compound	space group	system	functional	result
ZnSnPAs	I2₁2₁2₁	tellurium on the arsenic site (TeAs), 1 in 8	hybrid DFT (HSE06)	calculated largest gap near E_F 0.978 eV; calculated energy separation between the highest filled and lowest empty states 0.000 eV
Ta₃TiCu₆Ga₂	Cm	-	hybrid DFT (HSE06)	atomic volume 15 A^3/atom